Calculated properties

[PBE+D3(BJ)] trigonal Te in P3221, +1.6% uniaxial strain along [11-20]: mean strain normal to the load axis = -0.431 %
[PBE+D3(BJ)] TiMoS2Se2 in P3m1, -0.5% uniaxial strain along [1-100]: mean strain normal to the load axis = 0.116 %
[GGA-PBEsol] α-lithium nitride, [0001] axis strained uniaxially by -0.5%: mean strain normal to the load axis = 0.022 %
[GGA-PBEsol] Ge₂N₄Zr in No. 160, [0001] axis strained uniaxially by -1.5%: mean strain normal to the load axis = 0.431 %
[GGA-PBE] alpha-nickel monosulfide in No. 194, [11̄00] axis strained uniaxially by +0.75%: mean strain normal to the load axis = -0.313 %
[GGA-PBE] Co-Ni-Cu compound CoNi₂Cu in No. 160, [112̄0] axis strained uniaxially by -1.2%: mean strain normal to the load axis = 0.344 %
[GGA-PBE] AlAs₂In₃P₂ in No. 160, [11̄00] axis strained uniaxially by -0.75%: mean strain normal to the load axis = 0.195 %
[GGA-PBEsol] Ni2Cu3 in R-3m, +1% uniaxial strain along [0001]: mean strain normal to the load axis = -0.241 %
[GGA-PBE] hafnium zirconium titanium nitride HfZrTiN₃ in No. 156, [0001] axis strained uniaxially by -1%: mean strain normal to the load axis = 0.300 %
[GGA-PBE] Ta4WC5 in I4/m, +4.5% uniaxial strain along [001]: mean strain normal to the load axis = -0.729 %
[GGA-PBEsol] Na2PO8Cl in P3, -1.5% uniaxial strain along [0001]: mean strain normal to the load axis = 1.122 %
[rev-vdW-DF2] SeTe₇W₄ in No. 156, [11̄00] axis strained uniaxially by -2%: mean strain normal to the load axis = 0.387 %
[GGA-PBEsol] Au-Cu-Sn compound AuCuSn₂ in No. 164, [0001] axis strained uniaxially by +1.5%: mean strain normal to the load axis = -0.434 %
[GGA-PBEsol] niobium molybdenum nitride NbMoN₂ in No. 164, [0001] axis strained uniaxially by -1%: mean strain normal to the load axis = 0.255 %
[r2SCAN meta-GGA] palmierite-type O₈P₂Sr₃, [112̄0] axis strained uniaxially by +1%: mean strain normal to the load axis = -0.265 %
[GGA-PBE] Co-Ag-Pd compound Co₂AgPd in No. 187, [11̄00] axis strained uniaxially by -1.6%: mean strain normal to the load axis = 0.523 %